NH<sub>2</sub>/NH-terminated β-Si<sub>3</sub>N<sub>4</sub>(0001) (6.0 NH<sub>2</sub> nm⁻², 6.0 NH nm⁻²), reaction N-H* + SiMe3(NMe2) → N-SiMe2(NMe2)* + CH4 (first ligand exchange), 1.50 nm² surface cell by ωB97M-V//r²SCAN+rVV10 with a CCSD(T) cluster correction (remark: not checked against measurements) -> adsorption energy before reaction (negative if bound) -0.57 eV, reaction energy (from the separated reactants to the separated products) -1.17 eV, reaction energy (from the separated reactants to the adsorbed products, before desorption) -1.22 eV, desorption energy of the gaseous product 0.05 eV
α-cristobalite SiO<sub>2</sub>(101) at a single-silanol coverage of 4.9 groups/nm², etch step (*O)SiF3 + CHF3(g) → *OCHF2 + SiF4(g) (CHF3 breaking the last Si-O back bond; once the site has reacted with 2 HF), 1.63 nm² surface cell by rev-vdW-DF2//r²SCAN+rVV10 (remark: not checked against measurements) -> adsorption energy before reaction (negative if bound) -0.32 eV, reaction energy (from the separated reactants to the separated products) -0.07 eV, reaction energy (from the separated reactants to the separated products, at the best site found) -0.12 eV, reaction energy (from the separated reactants to the adsorbed products, before desorption) -0.44 eV, desorption energy of the gaseous product 0.37 eV
(111) surface of silicon with every outermost atom terminated by a single hydrogen atom, etch step (*Si)GeH2F + HCl(g) → *SiH + GeH2ClF(g) (HCl breaking the last Ge-Si back bond), 1.15 nm² surface cell by r²SCAN+rVV10 (remark: not checked against measurements) -> adsorption energy before reaction (negative if bound) -0.32 eV, reaction energy (from the separated reactants to the separated products) -0.28 eV, reaction energy (from the separated reactants to the adsorbed products, before desorption) -0.46 eV, desorption energy of the gaseous product 0.18 eV
(111) surface of germanium with every outermost atom terminated by a single fluorine atom, etch step (*Ge)3GeF + HF(g) → (*Ge)2GeF2 + *GeH (HF breaking the Ge-Ge back bond), 1.25 nm² surface cell by HSE06-D3(BJ)//r²SCAN+rVV10 with a ωB97M-V cluster correction (remark: not checked against measurements; a structure isn't fully relaxed) -> adsorption energy before reaction (negative if bound) -0.30 eV, reaction energy (from the separated reactants to the product) 0.59 eV
H-covered 4H-SiC(000-1), reaction SiCl2(g) + H* → SiHCl2* (insertion in a surface bond) at a surface C atom, 0.98 nm² surface cell by rev-vdW-DF2//r²SCAN+rVV10 (remark: not checked against measurements) -> adsorption energy before reaction (negative if bound) -0.35 eV, reaction energy (from the separated reactants to the product) -1.74 eV
clean Si(001) 2×1, reaction Si2H6(g) → Si2H5* + H* (dissociative adsorption) at neighbouring atoms of two dimers in one row (bare Ge and bare Ge), 2.36 nm² surface cell by HSE06-D3(BJ)//r²SCAN+rVV10 (remark: not checked against measurements) -> adsorption energy before reaction (negative if bound) -0.81 eV
(0001)-oriented α-Al<sub>2</sub>O<sub>3</sub> with a hydroxylated surface, 15.3 bridge-bonded OH per nm², reaction O-H* + SiH3(NiPr2) → O-SiH3* + HNiPr2 (first ligand exchange), 1.37 nm² surface cell by HSE06-D3(BJ)//r²SCAN+rVV10 (remark: not checked against measurements) -> adsorption energy before reaction (negative if bound) -0.76 eV, reaction energy (from the separated reactants to the separated products) -0.71 eV, reaction energy (from the separated reactants to the separated products, at the best site found) -0.91 eV, reaction energy (from the separated reactants to the adsorbed products, before desorption) -1.34 eV, desorption energy of the gaseous product 0.63 eV